DFT results

r2SCAN meta-GGA predicts that La12Co6Cu [Im-3] has a N_5d(E_F) of La in states/(eV·La atom) of 0.77, a N_4f(E_F) of La in states/(eV·La atom) of 0.082, a N_3d(E_F) of Co in states/(eV·Co atom) of 0.65 and a N_3d(E_F) of Cu in states/(eV·Cu atom) of 0.053. r2SCAN meta-GGA gives Hf2TiInN [P4/mmm, no. 123] a N_5d(E_F) of Hf in states/(eV·Hf atom) of 0.56, a N_3d(E_F) of Ti in states/(eV·Ti atom) of 0.23, a N_5s(E_F) of In in states/(eV·In atom) of 0.005, a N_5p(E_F) of In in states/(eV·In atom) of 0.063 and a N_2p(E_F) of N in states/(eV·N atom) of 0.052. r2SCAN meta-GGA gives LaAl3 [Cmcm] a N_5d(E_F) of La in states/(eV·La atom) of 0.29, a N_4f(E_F) of La in states/(eV·La atom) of 0.060 and a N_3p(E_F) of Al in states/(eV·Al atom) of 0.13. r2SCAN+rVV10 predicts that LaSc2Te4 [Cmcm, no. 63] has a N_5d(E_F) of La in states/(eV·La atom) of 0.33, a N_4f(E_F) of La in states/(eV·La atom) of 0.21, a N_3d(E_F) of Sc in states/(eV·Sc atom) of 1.14, a N_5s(E_F) of Te in states/(eV·Te atom) of 0.003 and a N_5p(E_F) of Te in states/(eV·Te atom) of 0.048.